{"compound": "RbCrCl3", "space_group": "C2/c", "system": "neutral hydrogen interstitial, supercell size: 40 atoms, reference: pure elements", "method": "LDA", "remark": "not the ground state; doubtful: it includes the strain energy of another functional's geometry", "formation energy [eV]": 0.19}
{"compound": "La2InGe", "space_group": "Amm2", "system": "(010) surface, 13.9 Å film", "method": "r²SCAN", "calculated band gap [eV]": 0.00}
{"compound": "Ag2In2SeTe3", "space_group": "C2", "method": "r²SCAN", "lattice constant a [Å]": 14.06, "lattice constant b [Å]": 6.451, "lattice constant c [Å]": 6.410}
{"compound": "Cs2PbBr4", "space_group": "C2/m", "system": "(100) surface, 6.2 Å film", "method": "TASK", "calculated smallest direct gap [eV]": 4.870}
{"compound": "AuCuSn2", "space_group": "P-1", "system": "substitutional gallium impurity at the tin site (site 3 of 3), 1 of 12 replaced", "method": "PBEsol", "substitution energy [eV]": 0.11}
{"compound": "(1 1 0)-oriented TiNb surface", "space_group": "P4/nmm", "system": "9.2 Å slab", "method": "PBEsol", "work function [eV]": 4.60}
{"compound": "(0 1 0)-oriented Rb2ZnGe surface", "space_group": "Cmcm", "system": "11.8 Å slab", "method": "PET-OMAD-S+D3(BJ) (machine-learned potential)", "surface energy [J/m²]": 0.64}
{"compound": "Ir (iridium)", "system": "(3 1 1) facet, 13.9 Å slab", "method": "HSE06", "work function [eV]": 5.31, "experiment": "Ir (Fm-3m): work function = 5.27 eV (thermionic)"}
{"compound": "TaNb2N3", "space_group": "P21/m", "system": "C substituting for N (next to 2 Nb and 4 Ta), 1 in 12", "method": "r²SCAN", "density of states within about 0.4 eV of the Fermi level [states/eV per atom]": 0.242}
{"compound": "TaRhNiZn", "space_group": "I-4m2", "system": "substitutional titanium impurity at the tantalum site, 1 of 8 replaced", "method": "PBEsol", "substitution energy [eV]": -0.83}
{"compound": "Al4CO4 (aluminium tetraoxycarbide)", "space_group": "Cmc21", "system": "(1 1 0) facet, 9.6 Å slab", "method": "PBEsol", "ionization potential [eV]": 4.24}
{"compound": "Al3As2Sb", "space_group": "Pm", "system": "neutral arsenic vacancy (site 3 of 4), periodic cell with 48 atoms", "method": "PBEsol+D3(BJ)", "net spin moment of the cell [μB]": 0.995, "largest spin moment on one atom [μB]": 0.085}
{"compound": "Pb8Se5STe2", "space_group": "F222", "method": "r²SCAN", "volume [Å³ per atom]": 30.5}
{"compound": "MnAu2Ag", "space_group": "I-4m2", "system": "(100) surface, 6.0 Å film", "method": "TASK", "density of states within about 0.2 eV of the Fermi level [states/eV per atom]": 0.324, "largest spin moment on one atom [μB]": 4.548}
{"compound": "La2RhPt3Si4", "space_group": "P-4m2", "method": "PBEsol", "bulk modulus [GPa]": 158}
{"compound": "(1 0 1)-oriented Ti3Sb surface", "space_group": "I4/mcm", "system": "9.3 Å slab", "method": "PET-OMAD-S (machine-learned potential)", "surface energy [J/m²]": 1.55}